Calculated properties

Q: What does optB88-vdW//rev-vdW-DF2 give for SiCl(ads) → Cl(ads) + Si(ads) on PtSi(011) (Si termination, cell axes b < a < c) (remark: the same calculation in rev-vdW-DF2 missed its lab check)?
A: The activation barrier from the adsorbed reactant is 0.36 eV.

Task: estimate the transition-state theory on ωB97M-V//r2SCAN+rVV10 result for the reaction [C2H3O2]* + Ru(EtCp)(NC4H4) → EtCp* + [C2H3O2]Ru(NC4H4) (Ru(EtCp)(NC4H4) = (ethylcyclopentadienyl)(pyrrolyl)ruthenium) at a full inhibitor layer of acetic acid (bound by AcOH + OH* → C2H3O2* + H2O; 3.4 per nm²) on a-SiO₂ slab with 4.1 surface OH per nm² (in-plane cell area 1.45 nm², pressure of the gas 10 Pa) (remark: not checked against measurements; a higher saddle may lie on the way; from a constrained structure, not a true saddle; one patch of a glass that a learned potential made; the slab has a lower form; with estimated vibrations).
Answer: log10 of the rate constant of the reaction from the adsorbed state in s⁻¹ (250 °C) -15.7

Task: estimate the harmonic transition-state theory on RPBE//rev-vdW-DF2 result for H₂* dissociation to 2 H* on Ru(0001) pre-covered with 13.8 H atoms/nm² (supercell area of 1.02 nm²).
Answer: log10 of the backward rate constant in s⁻¹ (300 °C, per site at unit coverages) 7.3 and log10 of the reaction probability per collision from the gas (300 °C, if the layer doesn't block it) -2.1

Task: estimate the DFT (r2SCAN) result for Re on Ru's site in amorphous Ru50Ta50 (mean over sites) (remark: not checked against measurements; a learned potential made the glass; only 2 sites gave a value).
Answer: substitution energy (against bulk Re and bulk Ru) 0.39 eV

Q: What does harmonic transition-state theory on RPBE//rev-vdW-DF2 give for the surface reaction CH₂CO(a) → CH₂(a) + CO(a) on Si-terminated MnP-structured RhSi(011) (axes b < a < c)?
A: The log10 of the forward rate constant in s⁻¹ (200 °C) is 6.4, the log10 of the forward rate constant in s⁻¹ (300 °C) is 7.7, the log10 of the forward rate constant in s⁻¹ (400 °C) is 8.7, the log10 of the backward rate constant in s⁻¹ (300 °C, per site at unit coverages) is 7.7 and the log10 of the reaction probability per collision from the gas (300 °C) is -3.5.

Task: estimate the PBE0-D3(BJ)//ωB97X-D3(BJ) result for electron-attachment-induced dissociation of gaseous SnCl₄·THF into SnCl₃·THF and a free Cl⁻ ion (thf: tetrahydrofuran) (remark: not checked against measurements).
Answer: thermochemical threshold energy at 0 K -0.15 eV

Task: estimate the HSE06 on r2SCAN geometries result for an O atom (bonded to 1 Ga and 2 Zn at 1.82 to 1.94 Å) in amorphous In-Ga-Zn-O (In:Ga:Zn = 1:1:4) (pristine, quenched model 4) (remark: such values missed their lab check; a learned potential made the glass).
Answer: quadrupole coupling C_Q of ¹⁷O 5.66 MHz

Task: estimate the PBE0-D3(BJ)/SMD//B3LYP-D4 with no outer waters and a literature proton hydration energy result for the aqueous equilibrium [Ce(H2PO4)(H2O)8]³⁺ ⇌ [Ce(H2PO4)(OH)(H2O)6]²⁺ + H2O + H⁺ (ligand, in any protonation state: phosphate) (remark: the same calculation in ωB97M-V/SMD missed its lab check; the method's mean absolute error on like measurements is 4.1 log units).
Answer: pKa at 25 °C -6.5

Q: What does hybrid DFT (HSE06) give for a substitutional zinc impurity at the aluminum site (ZnAl) in 2H-AlN (remark: a lower state may be missing; a further charge may be stable; not checked against measurements)?
A: The highest stable charge is 1 e and the lowest stable charge is -1 e.

Task: estimate the RPBE on r2SCAN geometries result for slip by 1/2[110] on the (001) plane in cubic CoSi₂ [Fm3̄m] (glide plane in the 1.33 Å interlayer gap) (remark: not checked against measurements).
Answer: unstable stacking fault energy (relaxed only along the normal) 2662 mJ/m²

Task: estimate the r2SCAN+rVV10 result for the reconstructed clean β-Ga₂O₃(010) surface after adsorption of 10.2 H/nm² (1.37 nm² supercell) (remark: a rebuilt layer, which a real surface needn't reach).
Answer: mean Bader charge (added H bonded to 1 Ga) -0.37 e and mean H-Ga bond length (added H bonded to 1 Ga) 1.543 Å

Q: What does hybrid DFT (HSE06) give for oxygen vacancy near the a-ZrO₂/a-Al₂O₃ interface (at a depth of 1.1 Å in amorphous Al₂O₃ from interface 2, with 2 Al and 1 Zr nearest neighbors) (remark: one site in one model)?
A: The net spin moment (charge state +2) is 0.00 μB and the shortest distance across the vacancy, Al-Al (charge state +2) is 2.99 Å.

Task: estimate the RPBE on rescaled r2SCAN geometries result for a freestanding (001) thin film (t = 1.14 nm) of tetragonal TaP [I4₁md] (Ta-terminated upper face, dissimilar lower face, 8 atomic layers, 300 K, current flow along the in-plane <100> axis of lower conductance) (remark: not checked against measurements; functionals differ widely on its moments).
Answer: ballistic conductance per width 5.99 G₀/nm, ballistic conductance per cross-sectional area 0.404 ×10¹⁵ S/m², ratio to the bulk's ballistic conductance per area 8.02, ratio to the bulk's conductivity (at the same constant relaxation time) 5.01 and share of the ballistic conductance in the majority spin channel 58 %

Task: estimate the PBEsol ΔSCF on r2SCAN geometries result for S on Si's site next to Zn on Si's site in diamond cubic Si [Fd-3m] (charge 0, atom: Si with 1 S at 2.34 Å and 3 Si at 2.35 to 2.37 Å, 2.3 Å from the defect) (remark: such values missed their lab check; one k-point can split like atoms by about 0.3 eV; the frozen core may make Si's shifts 10 to 20% too large; less sure, as charge may have moved towards the hole).
Answer: core-level Si 2p binding-energy shift (relative to the perfect crystal) 0.90 eV

Task: estimate the r2SCAN + Landauer transport result for W at the Σ11 (113)[1-10] symmetric tilt grain boundary in fcc Cu (substituting for Cu, 4.72 solute atoms per nm²) (remark: this method missed its lab check on pure metals' clean boundaries; may not be converged).
Answer: specific resistance added to the clean boundary's 1.13 fΩ m², specific resistance 1.20 fΩ m², mean electron reflection probability 57.6 % and Landauer conductance per area 0.4816 ×10¹⁵ S/m²

Task: estimate the HISS result for oxygen vacancy near the a-HfO₂/a-InGaZnO₄ interface (5.2 Å from interface 2 in a-InGaZnO₄, coordinated by 1 Ga and 2 In, EF at the a-InGaZnO₄ VBM, chemical potential referenced to O₂ molecules) (remark: one site in one model; includes a wider rearrangement of the stack; not converged with the cell's size; not checked against measurements).
Answer: formation energy (charge +1) 1.39 eV

Q: What does DFT (PBEsol) give for yttrium-doped tetragonal HfO₂ (space group P42/nmc) with Y on 6.25% of its cation sites and compensating vacancies on 1.56% of its O sites (coherent with the (111) plane of the polar phase at -1% biaxial strain, in its own most stable orientation, one SQS supercell (Hf₃₀Y₂O₆₃)) (remark: not checked against measurements; the tetragonal cell is distorted, and is tetragonal only on average)?
A: The calculated band gap (counting any defect levels) is 4.40 eV.

Task: estimate the DFT (r2SCAN) result for F on O's site in amorphous In-Ga-Zn oxide (In:Ga:Zn = 2:1:3) (at an O site originally bonded to Zn at 1.88 Å, Zn at 1.92 Å, In at 2.04 Å) (remark: a learned potential made the glass; not checked against measurements; one site in one model).
Answer: reaction energy of filling the O vacancy (negative if favourable) (from ½F2, charge 0 when empty and +1 when filled, Fermi level at the conduction band minimum) -4.47 eV and reaction energy of filling the O vacancy (negative if favourable) (from ½F2, charge +2 when empty and +1 when filled, Fermi level at the conduction band minimum) -4.47 eV

Q: What does r2SCAN+rVV10//rev-vdW-DF2 give for the decomposition of chemisorbed or physisorbed CH₃CC to surface-bound CH₂CC and H on Al/Rh-terminated RhAl(110) (remark: not checked against measurements)?
A: The reaction energy (each species adsorbed separately) is 0.40 eV.

Task: estimate the r2SCAN on rescaled RPBE geometries result for oxygen at an interstitial site (Oᵢ) in hexagonal Co [P6₃/mmc] (ferromagnetic, energetically preferred site, O with 6 Co neighbors, O referenced to gas-phase O₂) (remark: the same calculation in RPBE missed its lab check on heats of solution; this functional tends to overestimate metals' moments).
Answer: solution energy (without zero-point energy) -0.34 eV and solution energy (with zero-point energy from RPBE) -0.31 eV

Q: What does transition-state theory on rev-vdW-DF2//r2SCAN+rVV10 give for the reaction Hf(NMe2)4 → Hf(NMe2)3* + NMe2* (Hf(NMe2)4 = tetrakis(dimethylamido)hafnium) at a full inhibitor layer of butanethiol (bound by BuSH + OH* → C4H9S* + H2O; 4.1 per nm²), less one molecule per cell, on a-MoO₃ surface (4.1 OH nm⁻²) representing the native oxide of molybdenum (in-plane cell area 1.46 nm², pressure of the gas 10 Pa) (remark: not checked against measurements; from a constrained structure, not a true saddle; one patch of a glass that a learned potential made; with estimated vibrations)?
A: The log10 of the rate constant of the reaction from the adsorbed state in s⁻¹ (250 °C) is 3.7.

Q: What does a collision-limit estimate on ωB97M-V//PBE0-D3(BJ) with Lindemann falloff give for the gas-phase reaction SiBr3N(CH3)2 → SiBr3NCH3 + CH3 (remark: not checked against measurements)?
A: The log10 of an upper bound on the rate constant in s⁻¹ (300 °C, in 100 Pa of N2) is -13.5.

Task: estimate the HISS result for interstitial H in amorphous In-Ga-Zn oxide (In:Ga:Zn = 1:3:2) (remark: a learned potential made the glass; leaves out levels buried in the valence band).
Answer: standard deviation over sites of the filled Kohn-Sham level of H (charge -1) 0.23 eV

Task: estimate the RPBE on rescaled rev-vdW-DF2 geometries result for substitutional Ge at a site 3.1 Å below the W(100) surface (remark: the same calculation in rev-vdW-DF2 missed its lab check on pure metals).
Answer: substitution energy (Ge taken from solid Ge, W returned to solid W) 1.09 eV and segregation energy (from the like site 4.6 Å deep, negative if this site is favored) -0.46 eV